{"formula": "MgHf3B4C2", "sg": "R-3m", "xc": "DFT-PBEsol", "magnetization M [μ_B/atom]": 0.00}
{"formula": "BiTaSe₂", "sg": "P6̄m2, no. 187", "xc": "r2SCAN+rVV10", "shear modulus of elasticity [GPa]": 20, "elastic modulus [GPa]": 56}
{"formula": "NaBiO₂", "sg": "C2/c, no. 15", "xc": "r2SCAN+rVV10", "shear modulus of elasticity [GPa]": 26, "elastic modulus [GPa]": 67}
{"formula": "GaSbS", "sg": "Pnma, no. 62", "xc": "r2SCAN+rVV10", "shear modulus of elasticity [GPa]": 26, "elastic modulus [GPa]": 64}
{"formula": "PdSn₂O₆", "sg": "P4₂/mnm, no. 136", "xc": "DD-r2SCANH with spin-orbit coupling", "DD-r²SCANH direct–fundamental gap difference Eg,dir − Eg [eV]": 0.00}
{"formula": "(0 2 3)-oriented pseudobrookite magnesium dititanate surface", "xc": "DFT (r2SCAN)", "ionization energy [eV]": 7.13}
{"formula": "indium monosulfide", "sg": "R3̄m, no. 166", "xc": "r2SCAN+rVV10", "enthalpy of formation [eV per atom]": -0.69, "observed": "InS (Pnnm): formation enthalpy = -0.716 eV/atom (298 K)"}
{"formula": "Pb4Lu2O7", "sg": "Iba2", "xc": "DFT (r2SCAN)", "atomic volume [Å^3/atom]": 18.7}